Q: What does RPBE//rev-vdW-DF2 give for the reaction NbHCp2* → NbCp2* + H* on Si-terminated NbSi2(10-12) (remark: this method puts whole depositions too far uphill)?
A: The ΔE_rxn (species adsorbed separately) is 0.28 eV.

Q: What does transition-state theory on rev-vdW-DF2//r2SCAN+rVV10 give for the reaction C3H9Si* + H2 → C3H10Si + H* at a full inhibitor layer of (dimethylamino)trimethylsilane (bound by SiMe3(NMe2) + H* → SiC3H9* + C2H7N; 3.9 per nm²) on a-Ta2O5 (4.7 OH/nm²) (at a gas pressure of 10 Pa, in a 1.27 nm² simulation cell) (remark: r2SCAN+rVV10 missed its lab check on layers' densities and losses; one patch of a glass that a learned potential made; the slab has a lower form; with estimated vibrations)?
A: The base-10 logarithm of the unimolecular rate constant from the adsorbed state in s⁻¹ at 250 °C is -12.6.

Q: What does RPBE at r2SCAN's lattice give for an O interstitial paired with a Ti atom occupying a Zr lattice site in monoclinic zirconia (charge +2, C1 symmetry, local vibrational mode: the only one) (remark: its lab check passed, but had no case like this)?
A: The harmonic frequency is 812 cm⁻¹.

Q: What does DFT-HSE06 give for a stack of SiO2 on the polar faces of 4H-SiC (interface 2, the C face, (000-1), of 4H-SiC against SiO2) (remark: one small model of the interface; this method missed its lab check)?
A: The valence band offset (VBM of 4H-SiC less that of amorphous SiO2) is 2.34 eV and the conduction band offset (CBM of amorphous SiO2 less that of 4H-SiC) is 1.99 eV.

Task: estimate the ωB97M-V/SMD//B3LYP-D4 result for the Si(NH2)3-NHSiH3 cluster model of silicon nitride at the second transition state of H2SO4-mediated Si–N bond hydrolysis in water (3 further explicit waters, etchant at 1 mol/L, its parts already together, associative path; at this point: H transfer).
Answer: Wiberg index of the scissile Si–N bond to the leaving group 0.80, IAO charge on the central Si atom 1.73 e and IAO atomic charge on the departing N atom -1.18 e

Q: What does PBEsol ΔSCF on r2SCAN+rVV10 geometries give for a surface Ga atom (bonded to 3 O, and to Cl of the adsorbate; 0.1 Å below the adsorbate-free surface's top heavy atom; one of 2 alike) beside the adsorbed product of the step HfCl4 → HfCl3* + Cl* on bare β-Ga2O3(010) (coverage 0.73 per nm²) (remark: its lab check passed, but had no case like this; the surface is metastable, as it has a lower form; the product may have lower forms)?
A: The Ga 2p3/2 CLS relative to the substrate component is 0.64 eV.

Task: estimate the B2GP-PLYP-D3(BJ)//ωB97X-D3(BJ) result for gaseous WHCl3 (name: trichlorohydridotungsten) (remark: the singlet is spin-contaminated, so the true gap is probably about twice this).
Answer: electronic energy of the singlet state with respect to the triplet state 0.35 eV

Q: What does DFT-PBEsol give for non-polar orthorhombic (Pbcn) HfO2 with Sc on 6.25% of the cation sites and compensating vacancies on 1.56% of the O sites (clamped to the polar phase's (001) plane at -3% biaxial strain, in its own lowest orientation, one quasi-random Hf30Sc2O63 cell) (remark: not checked against measurements)?
A: The shortest pseudocubic lattice parameter is 4.867 angstrom, the intermediate pseudocubic lattice parameter is 5.064 angstrom and the longest cell edge in the pseudocubic setting is 5.784 angstrom.

Q: What does r2SCAN + T-matrix and Boltzmann transport give for an Au atom occupying a Si lattice site in zinc-blende silicon carbide (neutral defect with 3 unpaired electrons, concentration 1 × 10²⁰ cm⁻³) (remark: this method missed its lab check; leaves out scattering by the defect's spin or reorientation)?
A: The drop in κ_lat at T = 300 K is 66 % and the additional thermal resistivity at 300 K is 3.8 m K/kW.

Q: What does optB88-vdW//rev-vdW-DF2 give for CO2(ads) → CO(ads) + O(ads) on hexagonal MoSi2(10-11) (Si termination) (remark: not checked against measurements)?
A: The ΔE_rxn (species adsorbed separately) is -1.08 eV.

Q: What does DFT-HSE06 give for polar orthorhombic (Pca21) ZrO2 with Sc on 12.5% of the cation sites and F on 6.25% of the anion sites (σ = 0, Zr28Sc4O60F4 SQS (one configuration), monodomain, direction 1 = longest axis, direction 3 = +P defined from the fluorite structure) (remark: not checked against measurements)?
A: The stiffness coefficient C44 is 84 GPa, the stiffness coefficient C55 is 78 GPa and the stiffness coefficient C66 is 112 GPa.

Task: estimate the PBE0-D3(BJ) on r2SCAN+rVV10 geometries result for the reaction Si-O + NH3 → Si-NH2 + H-O of one molecule with one Si-O bond in amorphous SiOCN (hydrogen content 11 at.%, cell composition Si40O40N18C10H14) (at a typical Si–O–Si linkage of 114°, breaking bond 1.64 Å, target Si bonded to 4 O, leaving O to 2 Si) (remark: the glass is a bond-switching model; the search may have missed a lower form).
Answer: calculated Eg (Γ point, TS) 6.69 eV

Task: estimate the r2SCAN+rVV10 result for the band of the Zn-O stretch of O bonded to two Hf and Zn (mixed with the motion of the slab's own bonds; 2 modes per cell) at the reacting site after the step O-H* + ZnEt2 → O-ZnEt* + C2H6 on hydroxylated m-HfO2(-111) with 2.3 terminal and 2.3 bridging OH groups per nm² (cell area 1.3 nm²) (remark: such values missed their lab check in r2SCAN+rVV10; the product may have lower forms; less sure, as it couples to atoms that were held).
Answer: mean harmonic wavenumber weighted by IR intensity 681 cm⁻¹ and harmonic frequency with H replaced by D 682 cm⁻¹

Task: estimate the LAK ΔSCF on r2SCAN geometries result for a Si atom (bonded to 2 O at 1.62 to 1.76 Å and 2 W at 2.36 to 2.85 Å; 1.9 Å into the amorphous SiO2 from the electrode's outer plane) in a stack of amorphous SiO2 between W(110) electrodes with 1.8 more O per nm² (remark: atoms' shifts narrowly missed their lab check; one small model of the interface; the stack has a lower, rebuilt form; the shift's zero is unsure by a few tenths of an eV; the frozen core made Si's shifts 12% too large in test molecules).
Answer: Si 2p CLS vs. mean BE in a-SiO2 at 3–5.5 Å from the metal -2.69 eV

Task: estimate the DFT-r2SCAN result for a Si dangling bond (three Si back bonds) near the interface of Al-doped HfO2/SiO2/Si(001) (interface 1 (SiO2 on the upper Si(001) face), 0.7 Å into the Si) (remark: one site in one model; the same calculation in HSE06 failed its lab check).
Answer: disproportionation energy U_eff for 2 D^q → D^(q+1) + D^(q−1), q = 0 0.75 eV

Task: estimate the HSE06 on r2SCAN geometries result for an H atom (neighbours Zn at 1.67 Å (which has 4 O), In at 2.19 Å (5 O); nearest O at 2.17 and 2.40 Å) with the most spin in its sphere at interstitial H (charge 0; as H on metal; nearest metals Zn at 1.7 Å, In at 2.2 Å, Zn at 2.4 Å, Zn at 2.6 Å and Zn at 3.2 Å) in amorphous multicomponent oxide with In, Ga and Zn cations in a mole ratio of 1:1:2 (remark: a learned potential made the glass; the structure isn't a minimum in HSE06; this form is never the stable one in HSE06).
Answer: isotropic ¹H HFCC 837 MHz, smallest-magnitude principal value of the ¹H hyperfine tensor 833 MHz, ¹H hyperfine coupling tensor principal component (intermediate in magnitude) 837 MHz and principal hyperfine parameter Aii of ¹H (largest in magnitude) 841 MHz

Q: What does r2SCAN+rVV10 give for a single Cu adatom on Cu(110) at +3% biaxial strain (remark: not checked against measurements)?
A: The minimum activation energy for surface diffusion by hopping is 0.270 eV, the adatom migration barrier for hopping in the second most favorable direction is 1.287 eV and the Ea (exchange mechanism, adatom with surface atom) is 0.398 eV.

Q: What does ωB97M-V/SMD//B3LYP-D4 give for the aqueous cleavage of the Zr-O bond of Zr(OH)3-OZr(OH)3 (a cluster model of ZrO2) by H3PO4 (3 further explicit waters, etchant at 1 mol/L, an alternative to the lowest path found, a path on which the metal first binds the new group) (remark: this method missed its lab check; rough, as a constrained structure stands in for a saddle; the metal has fewer neighbors than in many solids, so may react far more easily than its film; the metal may hold too few waters; ωB97M-V's barriers on metals are below measured ones; forms with a further bridge, which can be much lower, were left out)?
A: The Gibbs free energy barrier at 25 °C (largest rise from the reactants or any preceding minimum) is 75.4 kJ mol⁻¹.

Task: estimate the DFT-r2SCAN result for an O atom (bonded to 2 Ga and 2 Zn; to 2 Ga and 1 Zn without the defect; 3.43 Å from the defect) at interstitial H (charge -1; as a hydroxyl; nearest metals Ga at 2.4 Å, Zn at 2.5 Å, In at 2.5 Å, Zn at 3.0 Å and In at 3.0 Å) in a-InGaZnO4 (low density, 4.75 g/cc) (remark: not checked against measurements; a learned potential made the glass; it may ionize in a larger cell; metals trap two of the electrons, and in HSE06 such forms are almost never as stable as charge +1; without the cell's charged background, about 0.2 eV higher per unit of positive charge; with the core hole its sign may differ).
Answer: initial-state O 1s core-level shift (CLS) from the mean O binding energy in the defect-free film -0.02 eV and O 1s binding energy shift in the initial-state approximation, relative to the same atom without the defect -0.18 eV

Q: What does ωB97X-D3(BJ) give for gaseous PhPO3H2⁺ (doublet, cation of: phenylphosphonic acid)?
A: The Hirshfeld (stockholder) charge of each OH group is -0.01 e, the q_Hirshfeld(P) is 0.52 e, the Hirshfeld charge of the O atom with no attached H is -0.39 e, the Hirshfeld charge of the C atom with no attached H is -0.04 e, the Hirshfeld q_min(CH) is 0.11 e and the max. signed Hirshfeld charge on one CH group is 0.23 e.

Q: What does PBE0-D3(BJ) on r2SCAN+rVV10 geometries give for one CH4 molecule in densified amorphous SiO2 (remark: not checked against measurements; the glass is a bond-switching model)?
A: The activation energy for permeation, from the gas phase to the top of the easiest path through the glass (median of 5 cells) is 2.60 eV and the median Ea for diffusion (highest transition state on the easiest route through the glass vs. the most stable site, n = 5 cells) is 2.58 eV.

Q: What does PBEsol on r2SCAN geometries give for gold in place of an tantalum atom in amorphous Ta2N (averaged over the different sites) (remark: not checked against measurements; a learned potential made the glass)?
A: The formation energy of the substitutional atom, bulk Au and Ta references is 2.28 eV.

Task: estimate the r2SCAN+rVV10 result for the band of the skeletal bend at Hf bonded to three N and O (mixed with the motion of the slab's own bonds; Hf-O stretch of O bonded to Ge and Hf; one mode per cell) at the reacting site after the step O-H* + Hf(NEtMe)4 → O-Hf(NEtMe)3* + HNEtMe on Ge(100)-(2×1) surface made up of H–Ge–Ge–OH dimers with all OH groups on one side of the row (cell area 1.3 nm²) (remark: the product may have lower forms).
Answer: harmonic vibrational frequency 325 cm⁻¹ and harmonic frequency with H replaced by D 316 cm⁻¹

Q: What does rev-vdW-DF2 give for surface-bound AlH2 on aluminum-terminated Al3Ti(110)?
A: The q_ads (Bader) is -0.61 e, the work function change upon adsorption at one adsorbate per 1.4 nm² is 0.17 eV and the wavenumber of the stiffest harmonic adsorbate mode is 1828 cm⁻¹.

Task: estimate the DFT-r2SCAN result for an In atom (bonded to 6 O at 2.06 to 2.64 Å) in amorphous In-Ga-Zn oxide (In:Ga:Zn = 2:2:1) (defect-free, quenched sample 6) (remark: such values missed their lab check, which had only other elements; a learned potential made the glass).
Answer: ¹¹⁵In quadrupolar coupling constant C_Q -151 MHz and quadrupole asymmetry parameter η 0.56

Task: estimate the PBE0-D3(BJ)//ωB97X-D3(BJ) result for the gas-phase dissociative electron attachment e⁻ + Ir(hfac)(C2H4) → Ir(hfac)⁻ + C2H4 (hfac: hexafluoroacetylacetonato) (remark: not checked against measurements).
Answer: thermodynamic threshold energy at 0 K 0.79 eV

Q: What does ωB97X-D3(BJ) give for gaseous IrBr(CO) (name: bromo(carbonyl)iridium)?
A: The Ir–Br interatomic distance is 2.412 angstrom, the Ir–C interatomic distance is 1.877 angstrom and the Br–Ir–C angle is 180 °.

Q: What does ωB97M-V//PBE0-D3(BJ) give for the gas-phase reaction ZnCl(NHtBu) → ZnCl + NHtBu (remark: not checked against measurements)?
A: The bond dissociation enthalpy at 298 K is 317.6 kJ mol⁻¹, the reaction Gibbs energy, ΔrG, at T = 298 K and p = 1 bar is 269 kJ mol⁻¹, the reaction Gibbs energy, ΔrG, at T = 500 K and p = 1 bar is 234 kJ mol⁻¹ and the reaction Gibbs energy, ΔrG, at T = 700 K and p = 1 bar is 199 kJ mol⁻¹.

Q: What does DFT-r2SCAN give for an O vacancy holding one H (charge 0; as H on metal; the missing O was bonded to 1 In, 1 Ga and 2 Zn; nearest metals Ga at 1.6 Å, Zn at 1.9 Å, In at 2.6 Å, Zn at 2.6 Å and Zn at 3.6 Å) in amorphous In-Ga-Zn oxide (In:Ga:Zn = 1:3:2) (remark: not checked against measurements; a learned potential made the glass; it may ionize in a larger cell; this form is never the stable one in HSE06)?
A: The standard deviation of the full EPR spectrum due to In, Ga and H hyperfine splittings is 196.7 mT, the rms EPR linewidth ΔB_rms (whole pattern, In, Ga and H hyperfine structure, top-contributing nucleus left out) is 7.0 mT and the spin participation ratio (as a fraction of a cell of about 170 atoms) is 0.044.

Task: estimate the PBE0-D3(BJ)/SMD//B3LYP-D4 result for the aqueous cleavage of the Ge-Ge bond of GeH3-GeH3 (a cluster model of germanium) by F⁻ (3 further explicit waters, etchant at 1 mol/L, direct path with no adduct) (remark: this method missed its lab check; the change with temperature is unreliable; ωB97M-V's barriers for Ge and SiGe are far above those from measured etch rates).
Answer: per-bond log10 TST rate (rate in s⁻¹) for 1 M etchant at T = 80 °C -11.1

Q: What does DFT-PBEsol give for Nb at the (530)[001] Σ17 symmetric tilt GB in bcc Mo (1 solute atom per 0.87 nm²) (remark: only its sign in r2SCAN was checked against measurements)?
A: The solute-induced change in the work of separation per solute atom in the Rice-Wang model, lowest-energy site on either fracture surface (negative = embrittling) is -0.02 eV.

Q: What does HSE06 on r2SCAN geometries give for a Zn atom (bonded to 4 O at 1.92 to 2.00 Å) in amorphous multicomponent oxide with In, Ga and Zn cations in a mole ratio of 5:1:6 (quenched, defect-free, sample ID 2) (remark: such values missed their lab check; a learned potential made the glass)?
A: The ⁶⁷Zn quadrupolar coupling constant C_Q is 10.2 MHz.